Q: What does transition-state theory on rev-vdW-DF2//r²SCAN+rVV10 give for the reaction N-[C4H8O]* + HfI4 → N-HfI3* + [C4H8O]I* at a full inhibitor layer of butanal (bound by butanal → C4H8O*; 0.9 per nm²) on a-Si3N4 slab terminated by NH2 (4.3 nm⁻²) and NH (4.3 nm⁻²) (surface cell area 1.16 nm², p = 10 Pa) (remark: not checked against measurements; an unconfirmed saddle; its edge-sharing tetrahedra may be unusually reactive; one patch of a glass that a learned potential made; the product can fall back, so it assumes a further step that takes 1 s; the slab has a lower form; with estimated vibrations)?
A: The log10 of the net rate per site in s⁻¹ at 150 °C, ignoring competing reactions is -1.1, the log10 of the net rate per site in s⁻¹ at 250 °C, ignoring competing reactions is -1.9 and the log10 of the net rate per site in s⁻¹ at 350 °C, ignoring competing reactions is -4.0.

Q: What does transition-state theory on optB88-vdW//r²SCAN+rVV10 give for the reaction C-H* + RuO4 → C-(RuO4·H)* at a full inhibitor layer of butyltrihydroxysilane (bound by Si(nBu)(OH)3 → SiC4H11O3* + H*; 2.8 per nm²), less one molecule per cell, on methylated a-SiO2 representing SiOCH, with surface densities of 2.8 nm⁻² for Si-CH3 and 1.4 nm⁻² for OH (surface cell area 1.45 nm², p = 10 Pa) (remark: not checked against measurements; one patch of a glass that a learned potential made; the slab may have a lower form; with estimated vibrations)?
A: The log10 of the net rate per site in s⁻¹ at 150 °C, ignoring competing reactions is -6.0, the log10 of the net rate per site in s⁻¹ at 250 °C, ignoring competing reactions is -5.1 and the log10 of the net rate per site in s⁻¹ at 350 °C, ignoring competing reactions is -5.7.

Task: estimate the transition-state theory on r²SCAN+rVV10 result for the reaction [C2H5O]* + Hf(NMe2)4 → NMe2* + [C2H5O]Hf(NMe2)3 (Hf(NMe2)4 = tetrakis(dimethylamido)hafnium) at a full inhibitor layer of ethanol (bound by EtOH → C2H5O* + ½ H2; 6.7 per nm²) on clean TiN(100) surface (surface cell area 1.78 nm², p = 10 Pa) (remark: not checked against measurements; from a constrained structure, not a true saddle; the final products' energy is unknown; with estimated vibrations).
Answer: log10 of the net rate per site in s⁻¹ at 150 °C, ignoring competing reactions -46.2, log10 of the net rate per site in s⁻¹ at 250 °C, ignoring competing reactions -38.8 and log10 of the net rate per site in s⁻¹ at 350 °C, ignoring competing reactions -33.7

Q: What does transition-state theory on rev-vdW-DF2//r²SCAN+rVV10 give for the reaction HfCp(NMe2)3 → C11H22HfN3* + H* (by C-H scission; HfCp(NMe2)3 = (cyclopentadienyl)tris(dimethylamido)hafnium) at a full inhibitor layer of HCOOH (bound by HCOOH → CHO2* + ½ H2; 7.4 per nm²) on clean W(110) (surface cell area 1.48 nm², p = 10 Pa) (remark: not checked against measurements; assumes that the H is carried off; the inhibitors move aside, over an unknown barrier; with estimated vibrations)?
A: The log10 of the net rate per site in s⁻¹ at 150 °C, ignoring competing reactions is -12.6, the log10 of the net rate per site in s⁻¹ at 250 °C, ignoring competing reactions is -11.6 and the log10 of the net rate per site in s⁻¹ at 350 °C, ignoring competing reactions is -10.8.

Task: estimate the transition-state theory on optB88-vdW//r²SCAN+rVV10 result for the reaction [C4H9S]* + Ru(dmbd)(CO)3 → [C4H9S]Ru(dmbd)(CO)2* + CO (Ru(dmbd)(CO)3 = tricarbonyl(2,3-dimethylbutadiene)ruthenium) at a full inhibitor layer of butanethiol (bound by BuSH → C4H9S* + ½ H2; 5.7 per nm²) on clean Ru(0001) (surface cell area 1.57 nm², p = 10 Pa) (remark: not checked against measurements; from a constrained structure, not a true saddle; the final products' energy is unknown; with estimated vibrations).
Answer: log10 of the net rate per site in s⁻¹ at 150 °C, ignoring competing reactions -73.8, log10 of the net rate per site in s⁻¹ at 250 °C, ignoring competing reactions -60.2 and log10 of the net rate per site in s⁻¹ at 350 °C, ignoring competing reactions -51.0

Task: estimate the transition-state theory on optB88-vdW//r²SCAN+rVV10 result for the reaction Mo(CO)6 → Mo(CO)5* + CO* at a full inhibitor layer of hexanethiol (bound by HexSH → C6H13* + S* + ½ H2; 2.6 per nm²) on clean Mo(110) (surface cell area 1.54 nm², p = 10 Pa) (remark: not checked against measurements; from a constrained structure, not a true saddle; other bonds change too; the inhibitors move aside, over an unknown barrier; the product can fall back, so it assumes a further step that takes 1 s; the top may be a constrained point on the way into the layer; with estimated vibrations).
Answer: log10 of the net rate per site in s⁻¹ at 150 °C, ignoring competing reactions -3.9, log10 of the net rate per site in s⁻¹ at 250 °C, ignoring competing reactions -6.0 and log10 of the net rate per site in s⁻¹ at 350 °C, ignoring competing reactions -7.4

Task: estimate the transition-state theory on optB88-vdW//r²SCAN+rVV10 result for the reaction O-[C4H12NSi]* + HfCp2Me2 → O-Hf(C5H5)2Me* + [C4H12NSi]Me (HfCp2Me2 = bis(cyclopentadienyl)dimethylhafnium) at a full inhibitor layer of bis(dimethylamino)dimethylsilane (bound by SiMe2(NMe2)2 + H* → SiC4H12N* + C2H7N; 1.7 per nm²) on amorphous HfO2 with 6.7 OH/nm² (surface cell area 1.19 nm², p = 10 Pa) (remark: not checked against measurements; a higher saddle may lie on the way; from a constrained structure, not a true saddle; one patch of a glass that a learned potential made; with estimated vibrations).
Answer: log10 of the net rate per site in s⁻¹ at 150 °C, ignoring competing reactions -34.0, log10 of the net rate per site in s⁻¹ at 250 °C, ignoring competing reactions -28.0 and log10 of the net rate per site in s⁻¹ at 350 °C, ignoring competing reactions -23.9

Task: estimate the transition-state theory on rev-vdW-DF2//r²SCAN+rVV10 result for the reaction HfCp2Cl2 → Hf(C5H5)Cl2* + C5H5* (HfCp2Cl2 = dichlorobis(cyclopentadienyl)hafnium) on clean Cu(111) (surface cell area 0.88 nm², p = 10 Pa) (remark: this method missed its lab check on sticking probabilities; a higher saddle may lie on the way; crowded by its periodic images; the product can fall back, so it assumes a further step that takes 1 s; the saddle covers only part of the step).
Answer: log10 of the net rate per site in s⁻¹ at 150 °C, ignoring competing reactions -6.1, log10 of the net rate per site in s⁻¹ at 250 °C, ignoring competing reactions -7.4, log10 of the net rate per site in s⁻¹ at 350 °C, ignoring competing reactions -8.3 and log10 of the net rate per site in s⁻¹ at 450 °C, ignoring competing reactions -8.9

Q: What does transition-state theory on r²SCAN+rVV10 give for the reaction SiH4 → SiH3* + H* on amorphous Al2O3 with 7.2 OH/nm² (surface cell area 1.11 nm², p = 10 Pa) (remark: this method missed its lab check on sticking probabilities; includes a surface proton's move; one patch of a glass that a learned potential made; the product can fall back, so it assumes a further step that takes 1 s; the slab has a lower form; with estimated vibrations)?
A: The log10 of the net rate per site in s⁻¹ at 150 °C, ignoring competing reactions is -16.4, the log10 of the net rate per site in s⁻¹ at 250 °C, ignoring competing reactions is -15.9, the log10 of the net rate per site in s⁻¹ at 350 °C, ignoring competing reactions is -15.6 and the log10 of the net rate per site in s⁻¹ at 450 °C, ignoring competing reactions is -15.3.

Q: What does transition-state theory on HSE06-D3(BJ)//r²SCAN+rVV10 give for the reaction O-[C3H9Si]* + Ru(EtCp)2 → O-Ru(EtCp)* + [C3H9Si]EtCp (Ru(EtCp)2 = bis(ethylcyclopentadienyl)ruthenium) at a full inhibitor layer of (dimethylamino)trimethylsilane (bound by SiMe3(NMe2) + H* → SiC3H9* + C2H7N; 3.4 per nm²) on OH/H-terminated Si(100)-(2×1) (one of each per dimer, all OH on the same side of the dimer row) (surface cell area 1.18 nm², p = 10 Pa) (remark: not checked against measurements; crowded by its periodic images; from a constrained structure, not a true saddle; the final products' energy is unknown; with estimated vibrations)?
A: The log10 of the net rate per site in s⁻¹ at 150 °C, ignoring competing reactions is -78.5, the log10 of the net rate per site in s⁻¹ at 250 °C, ignoring competing reactions is -64.2 and the log10 of the net rate per site in s⁻¹ at 350 °C, ignoring competing reactions is -54.4.